Calculated properties

Calculations on the (210) surface plane of thorium aluminum carbide Th2Al2C3 (Pnnm) with DFT (r2SCAN) yield an E_surf of 1.49 J m⁻². Calculations on the (10-11) surface plane of DyGa3 intermetallic (R-3m) with DFT (r2SCAN) yield an E_vac − E_F of 4.27 eV.